At the r2SCAN+rVV10 level, a free-standing 2D crystal of TiS₂ [P-3m1] (2L) shows a cleaving energy of 0.36 J m⁻².
At the HSE06@PBE level, a Ta₂O₅(010) slab [Pmmn] (slab thickness = 13.0 Å) shows a calculated band gap Eg of 2.85 eV. As measured, bulk Ta2O5 (phase not stated) has a band gap of 4.2 eV (300 K).